[DFT (PBEsol)] AlHfZn (I4mm): heat of formation = -0.23 eV atom⁻¹
[rVV10] AgSbAsF12 (P1): heat of formation = -1.98 eV atom⁻¹
[r2SCAN+SOC] Cu2HgSnTe4 (I-42m) (remark: doubtful: it includes the strain energy of another functional's geometry): heat of formation = -0.19 eV atom⁻¹
[MACE-MPA-0 (machine-learned potential)] Ca-Ni-In-Zn compound CaNi2InZn2 (P-3m1): heat of formation = -0.19 eV atom⁻¹
[MACE-MPA-0 (machine-learned potential)] Sr-Pd-Cu compound Sr2PdCu (R3m): heat of formation = -0.36 eV atom⁻¹
[hybrid DFT (HSE06)] yttrium ruthenium germanide (YRu2Ge2) (I4/mmm): heat of formation = -0.82 eV atom⁻¹
[PET-OMAD-S (machine-learned potential)] In2Al5As6P (R3m): heat of formation = -0.36 eV atom⁻¹
[PET-OMAD-S (machine-learned potential)] TiVC (Cm): heat of formation = -0.62 eV atom⁻¹
[SevenNet-0 (machine-learned potential)] cadmium gallium oxide (CdGa2O4) (P-42m): heat of formation = -1.61 eV atom⁻¹ [experimental value: CdGa2O4 (Fd-3m): formation enthalpy -324.1 kcal/mol, or -2.008 eV/atom (298 K)]
[RPA@r2SCAN] Hf-Ti-Ag compound HfTi2Ag3 (P4/mmm): heat of formation = 0.14 eV atom⁻¹
[hybrid DFT (HSE06)] Cu-In-Sn compound Cu10InSn (C2/m): heat of formation = -0.02 eV atom⁻¹
[hybrid DFT (HSE06)] Hf-Ta-Pd compound HfTaPd10 (C2/m): heat of formation = -0.66 eV atom⁻¹
[AM05+SOC] Zr-Au-Cu compound ZrAuCu (P-6m2): heat of formation = -0.42 eV atom⁻¹
[MACE-MPA-0 (machine-learned potential)] chromium lead sulfide (CrPbS2) (R-3m): heat of formation = -0.50 eV atom⁻¹
[AM05] silver vanadium telluride (Ag3VTe4) (P-43m): heat of formation = -0.14 eV atom⁻¹
[vdW-DF-cx] Cd4Se3O (P-43m): heat of formation = -0.61 eV atom⁻¹
[PBEsol+D3(BJ)] La-Li-In compound LaLi4In (Cmmm) (remark: doubtful: it includes the strain energy of another functional's geometry): heat of formation = -0.12 eV atom⁻¹
[DFT (r2SCAN)] BaPdCuGa (R3m): heat of formation = -0.48 eV atom⁻¹
[r2SCAN-L] V4InC2As (P-6m2): heat of formation = -0.50 eV atom⁻¹
[DFT (r2SCAN)] Ca-Ru-Zn compound CaRuZn (Imma): heat of formation = -0.19 eV atom⁻¹
[DFT (PBEsol)] Li-Zr-Ir-Sn compound LiZrIrSn (F-43m): heat of formation = -0.80 eV atom⁻¹
[DFT (LDA)] T2-MgAl2C2 (P-3m1): heat of formation = -0.11 eV atom⁻¹
[MS0] LiCu3SSe (P3m1): heat of formation = -0.30 eV atom⁻¹
[DFT (PBEsol)] Zn6MgS6Se (R3m): heat of formation = -0.88 eV atom⁻¹